Simulation summary

| Formula | Symmetry | Case | Functional | Remark | Result |
|---|---|---|---|---|---|
| monoclinic Hf0.5Zr0.5O2, space group P21/c, doped with silver (6.25% of cation sites) and containing 4.69% compensating oxygen vacancies | - | stress-free, one quasi-random Hf15Zr15Ag2O61 cell | r2SCAN+rVV10 | - | effective coordination number of O 3.3; mean bond length of O 2.127 Å |
| polar orthorhombic (Pca21) HfO2 with V on 12.5% of the cation sites and N on 6.25% of the anion sites | - | stress-free, one quasi-random Hf28V4O60N4 cell, single domain, axis 1 the long one and 3 along the polarization as counted from fluorite | DFT-PBEsol | not checked against measurements | piezoelectric constant e33 -1.88 C/m²; piezoelectric constant e31 -2.68 C/m²; piezoelectric constant e32 -1.50 C/m²; piezoelectric constant e15 -0.47 C/m²; piezoelectric constant e24 0.58 C/m² |
| reaction Ru(tmm)(CO)3* → Ru(CO)3* + tmm* on Ru(10-15) precovered with 2.4 tmm per nm² | - | 1.69 nm² cell, tmm: trimethylenemethane | rev-vdW-DF2 | this method missed its lab check on clean surfaces' barriers; the barrier may be far too high, as the path may not begin at the reactant's lowest pose; the clean surface's value is doubtful | energy of the transition state less that on the clean surface, both relative to the gas 1.89 eV |
| geminal-silanol-terminated α-quartz SiO2(0001) (9.7 OH nm⁻²) | - | etch step (*O)SiF3 + PF3(g) → *OPF2 + SiF4(g) (PF3 breaking the last Si-O back bond; once the site has reacted with 1 HF), 1.44 nm² cell | HSE06-D3(BJ)//r2SCAN+rVV10 | - | computed gap of the thin slab with its surface states (before the step) 7.45 eV; highest occupied level of the slab (before the step, relative to vacuum) -9.12 eV; lowest unoccupied level of the slab (before the step, relative to vacuum) -1.66 eV; computed gap of the thin slab with its surface states (after the step, with any gaseous product gone) 6.96 eV; highest occupied level of the slab (after the step, with any gaseous product gone, relative to vacuum) -8.23 eV; lowest unoccupied level of the slab (after the step, with any gaseous product gone, relative to vacuum) -1.27 eV |
| h-BN | P6_3/mmc | vacancy-Si pair (Va_N–Si_B), at the measured lattice, charge -1, spin 1/2, about C2 symmetry, nucleus: B with 3 N at 1.43 to 1.47 Å, 3.02 Å from the atom with the most spin, mean of 2 alike | DFT-HSE06 | in a test radical the isotropic part was over 25% off the all-electron value | principal ¹¹B hyperfine value (smallest in size) 1.91 MHz; principal ¹¹B hyperfine value (middle in size) 2.33 MHz; principal ¹¹B hyperfine value (largest in size) 3.88 MHz; core-polarization part of the isotropic ¹¹B hyperfine coupling -0.45 MHz |
| a parallel bilayer of MgI2 in AbC AbC stacking | - | sites lettered from the bottom, anions in capitals | optB86b-vdW | not checked against measurements | interlayer shear mode of rigid layers 13.1 cm-1; interlayer breathing mode of rigid layers 25.9 cm-1 |
| gas-phase ligand exchange V(N(CH3)2)4 + AlCl3 → V(N(CH3)2)3Cl + Al(N(CH3)2)Cl2 | - | - | ωB97X-D3(BJ) | - | reaction entropy at 298 K and 1 bar 28.3 J/(mol K); zero-point contribution to the reaction enthalpy 3.2 kJ/mol |
| GaInO4Zn | - | O knock-on, layered, Ga/Zn-ordered structure, axes b < a < c, bonded to 2 Ga and 2 Zn, 182-atom cell at 0 K, kicked about 3° off [-100], 58° from pointing at a bonded neighbour, on a line that passes 0.5 Å from the Ga atom 3.9 Å ahead, one trajectory after a recoil of 24.8 eV | DFT-r2SCAN | not checked against measurements; may be off, as a trajectory didn't conserve energy well | potential energy over the perfect crystal's (at the trajectory's highest frame) 18.88 eV |
| Mo | Im-3m | substitutional-interstitial Cl-N pair (Cl on the Mo site), 108-site supercell, 2.41 Å apart, sharing no host neighbours, N beside 5 Mo | RPBE on rescaled r2SCAN geometries | not checked against measurements; the interaction reaches far, so further shells and periodic images may matter | binding energy (positive if they attract) 1.101 eV |
| diamond-cubic Ge | Fd-3m | N on Ge's site next to interstitial O, net spin 0 μB at charge +1 and 1 μB at charge 0 | DFT-HSE06 | - | transition level above valence band (+1/0) 0.26 eV; transition level below conduction band (+1/0) 0.54 eV |
| bare (111)-oriented copper surface | - | surface Cu atom (bonded to H and 9 Cu; 0.1 Å above the adsorbate-free surface's top heavy atom; one of 3 alike) beside the adsorbed product of the step B2H6 → H* + B2H5* (B2H6 dissociates at its B-H bond), coverage 1.14 per nm² | r2SCAN ΔSCF on r2SCAN+rVV10 geometries | its lab check passed, but had no case like this; the product may have lower forms | core-level Cu 2p3/2 binding energy (from the Fermi level, calibrated to one measured line) 932.68 eV; core-level Cu 2p3/2 binding-energy shift (relative to the substrate's own line) -0.12 eV; initial-state part of the Cu 2p3/2 shift (relative to the substrate's own line) -0.16 eV; final-state (screening) part of the Cu 2p3/2 shift (relative to the substrate's own line) 0.04 eV |
| GaN | P63mc | cleavage through a sheet of P on N sites in the (10-10) plane, wurtzite structure, 1.51 P per nm² or 1 per 4 primitive cells of the plane, neutral cell, cut between atomic planes 1.84 Å apart, with Ga and N outermost on both sides | PBEsol on rescaled r2SCAN geometries | not checked against measurements | change in the rigid work of separation per P atom (from the pure crystal's) -1.12 eV; peak traction (in rigid separation, estimated at r2SCAN's peak opening) 34.5 GPa; relative change in the peak traction (from the pure crystal's, estimated at r2SCAN's peak opening) -4.2 % |
| bare (110)-oriented niobium surface | - | ordered monolayer of the amine C8H19N (R-NH2 → RNH2*, R = octyl), 3.72 molecules per nm², 2 per cell | optB88-vdW on rev-vdW-DF2 geometries | not checked against measurements | reaction energy per molecule (from the uncoated surface and the gas, negative if favourable) -1.83 eV |
| gaseous hexafluoroethane (C2F6) | - | F atom (bonded to C; one of 6 alike), isolated molecule | CCSD(T) with a fixed core hole on r2SCAN+rVV10 geometries | - | core-level F 1s binding-energy shift (relative to F bonded to H in gaseous HF) 0.98 eV |
| bare Cu2O(111) | - | O atom (in C5HF6O2; bonded to C, and to Cu of the surface; one of 2 alike) of reacted hexafluoroacetylacetone (enol) (split into C5HF6O2 (on Cu) and H (on O)), coverage 0.81 per nm² | r2SCAN on r2SCAN+rVV10 geometries | another termination may be more stable; the surface is metastable, as it has a lower form; includes a rearrangement of the slab; other products may be lower; less sure, as electrons probably drifted into a level that the hole pulls down | Bader charge of O (with the core hole, counting its charge) -0.74 e; adsorbate's gain of Bader electrons with the core hole (which overstates the charge transfer) 0.34 |
| gaseous PtCp(OH)3 | - | - | PBE0-D3(BJ)//ωB97X-D3(BJ) | - | energy of the triplet relative to the singlet 24.2 kJ/mol |
| amorphous oxide of Ga and Zn in the atomic ratio 1:5 | - | Zn atom (bonded to 4 O at 1.96 to 2.06 Å) (the 3rd highest in coupling of 3 such), defect-free, quenched sample 4 | r2SCAN with semicore states | such values missed their lab check; a learned potential made the glass | quadrupole coupling C_Q of ⁶⁷Zn 13.1 MHz |
| zinc-blende GaP | F-43m | Si-Si pair (Si_Ga–Si_Ga), charge +1, C2v symmetry, local vibrational mode: the 2nd highest of 6, shared by the defect's Si and Si | DFT-r2SCAN | - | share of the mode's kinetic energy (on one of the defect's two Si) 0.32; share of the mode's kinetic energy (on the other of the defect's two Si) 0.22; share of the mode's kinetic energy (on a P 2.28 Å from the defect's Si, the highest in share of 4 such) 0.15; share of the mode's kinetic energy (on a P 2.28 Å from the defect's Si, the 2nd highest in share of 4 such) 0.10; share of the mode's kinetic energy (on a P 2.28 Å from the defect's Si, the 3rd highest in share of 4 such) 0.10; share of the mode's kinetic energy (on a P 2.28 Å from the defect's Si, the 4th highest in share of 4 such) 0.07 |
| Pt on Si's site near the interface of SiO2 on Si0.75Ge0.25(001) strained to Si | - | 3.4 Å into the Si0.75Ge0.25 from interface 1 | DFT-HSE06 | one site in one model; one charge is only metastable | transition level above valence band of Si0.75Ge0.25 (+1/0) -0.23 eV; transition level above valence band of Si0.75Ge0.25 (-1/-2) 1.01 eV |
| hexamethyldisilazane (HMDS) adsorbed on the bare Al(111) surface | - | coverage 0.91 per nm², intact | r2SCAN+rVV10 | - | shortest nonbonded distance from adsorbate H to surface Al 3.00 Å |
| fluorinated monoclinic HfO2(-111), with 18.3 F per nm² | - | reaction Hf* + F* + Hacnac(g) → Hf(acnac)* + HF(g) (acnac = 4-iminopent-2-en-2-olate) at a top Hf atom (originally bonded to 6 F; already out on the surface, 6.3 Å from its lattice site), in a rebuilt form of the surface, 1.31 nm² cell | ωB97M-V//r2SCAN+rVV10 | not checked against measurements; the surface has many rebuilt forms, and lower ones may exist; the surface is metastable, as it has a lower form | reaction energy of the ligand's uptake -0.95 eV |
| P42/nmc-phase ZrO2 whose cation sites are 6.25% Ca and whose O sites are 3.12% vacant, the vacancies compensating the dopant | - | clamped to the polar phase's (001) plane at +2% biaxial strain, in its own lowest orientation, one quasi-random Zr30Ca2O62 cell | DFT-r2SCAN | not checked against measurements; the tetragonal cell is distorted, and is tetragonal only on average | computed band gap (counting any defect levels) 4.2 eV |
| monolayer of MoS2, then modified (added O: 8.6 per nm²) | - | recoil ejection of SO from the surface, kick along the outward normal to the group SO as a whole, which has 2 S-O bonds to the surface and whose S lies 3.25 Å below the highest atom, 1.40 nm² cell at 0 K | RPBE on r2SCAN geometries | not checked against measurements | frozen-atom removal energy (to take neutral SO far away with every atom frozen) 3.36 eV |
| the gas-phase dissociative ionization e⁻ + SbH2(NMe2) → SbH2 + NMe2⁺ (rearranged) + 2 e⁻ | - | - | ωB97M-V//ωB97X-D3(BJ) | not checked against measurements | thermochemical threshold energy at 0 K 7.76 eV |